compound, case, functional, remark, result
OH-terminated amorphous SiO₂ (4.1 OH nm⁻²), "tricarbonyl(1,3-cyclohexadiene)ruthenium adsorbed, in-plane cell area 1.45 nm²", r2SCAN+rVV10, one patch of a glass that a learned potential made; the slab has a lower form, "adsorption-induced change in cell dipole moment, positive with the positive end outward 0.18 e Å; ΔZPE for adsorption 0.05 eV; adsorption entropy from harmonic vibrational frequencies at 250 °C and 1 bar -212 J/(mol K)"
amorphous TiO2 with 4.1 OH per nm², "H2 adsorbed on a full inhibitor layer of (dimethylamino)trimethylsilane (bound by SiMe3(NMe2) + H* → SiC3H9* + C2H7N; 3.4 per nm²), 1.46 nm² cell", r2SCAN+rVV10, one patch of a glass that a learned potential made, "adsorption-induced change in cell dipole moment, positive with the positive end outward 0.00 e Å; ΔZPE for adsorption 0.07 eV; adsorption entropy from harmonic vibrational frequencies at 250 °C and 1 bar -84 J/(mol K)"
β-Si3N4(0001) with 6.0 OH and 6.0 NH per nm², "bis(cyclopentadienyl)dihydridomolybdenum adsorbed, 1.50 nm² cell", r2SCAN+rVV10, the slab has a lower form, "adsorption-induced change in cell dipole moment, positive with the positive end outward 0.84 e Å; ΔZPE for adsorption 0.04 eV; adsorption entropy from harmonic vibrational frequencies at 250 °C and 1 bar -178 J/(mol K)"
amorphous HfO2 with 6.7 OH per nm², "trimethylamine adsorbed, 1.19 nm² cell", r2SCAN+rVV10, one patch of a glass that a learned potential made, "adsorption-induced change in cell dipole moment, positive with the positive end outward 0.26 e Å; ΔZPE for adsorption 0.09 eV; adsorption entropy from harmonic vibrational frequencies at 250 °C and 1 bar -171 J/(mol K)"
bare W(110), "SiH3(NSi2H6) adsorbed, 1.13 nm² cell", r2SCAN+rVV10, -, "adsorption-induced change in cell dipole moment, positive with the positive end outward 0.22 e Å; Δφ on adsorption -0.36 eV; ΔZPE for adsorption -0.13 eV; adsorption entropy from harmonic vibrational frequencies at 250 °C and 1 bar -256 J/(mol K)"
bare Mo(110), "benzenethiol adsorbed, 1.12 nm² cell", r2SCAN+rVV10, -, "adsorption-induced change in cell dipole moment, positive with the positive end outward 0.54 e Å; Δφ on adsorption -0.92 eV; ΔZPE for adsorption -0.10 eV; adsorption entropy from harmonic vibrational frequencies at 250 °C and 1 bar -224 J/(mol K)"
hydroxylated m-ZrO₂(1̄11) with 4.5 × 10¹⁴ bridging OH/cm², "butylphosphonic acid adsorbed, in-plane cell area 1.33 nm²", r2SCAN+rVV10, includes a rearrangement of the surface, "adsorption-induced change in cell dipole moment, positive with the positive end outward 0.02 e Å; ΔZPE for adsorption 0.02 eV; adsorption entropy from harmonic vibrational frequencies at 250 °C and 1 bar -237 J/(mol K)"
OH-terminated amorphous Al₂O₃ (7.2 OH nm⁻²), "bis(ethylbenzene)molybdenum adsorbed, in-plane cell area 2.22 nm²", r2SCAN+rVV10, one patch of a glass that a learned potential made; the slab has a lower form, "adsorption-induced change in cell dipole moment, positive with the positive end outward 0.09 e Å; ΔZPE for adsorption 0.03 eV; adsorption entropy from harmonic vibrational frequencies at 250 °C and 1 bar -197 J/(mol K)"
"Ru(0001), with a full layer of H in fcc hollows", "MoO2Cl2 adsorbed, 1.01 nm² cell", r2SCAN+rVV10, -, "adsorption-induced change in cell dipole moment, positive with the positive end outward -0.09 e Å; Δφ on adsorption 0.17 eV; ΔZPE for adsorption 0.01 eV; adsorption entropy from harmonic vibrational frequencies at 250 °C and 1 bar -156 J/(mol K)"
clean TiN(100) surface, "tetrakis(ethylmethylamido)hafnium adsorbed, in-plane cell area 1.16 nm²", r2SCAN+rVV10, crowded by its periodic images, "adsorption-induced change in cell dipole moment, positive with the positive end outward 0.27 e Å; Δφ on adsorption -0.46 eV; ΔZPE for adsorption 0.13 eV; adsorption entropy from harmonic vibrational frequencies at 250 °C and 1 bar -323 J/(mol K)"
"Si(100)-(2×1), with one Cl on each dimer atom", "Ge2H6 adsorbed, 1.18 nm² cell", r2SCAN+rVV10, -, "adsorption-induced change in cell dipole moment, positive with the positive end outward -0.03 e Å; ΔZPE for adsorption 0.02 eV; adsorption entropy from harmonic vibrational frequencies at 250 °C and 1 bar -139 J/(mol K)"
"bare WC(0001), ending in W", "H2 adsorbed, in-plane cell area 0.88 nm²", r2SCAN+rVV10, -, "adsorption-induced change in cell dipole moment, positive with the positive end outward 0.09 e Å; Δφ on adsorption -0.19 eV; ΔZPE for adsorption 0.12 eV; adsorption entropy from harmonic vibrational frequencies at 250 °C and 1 bar -106 J/(mol K)"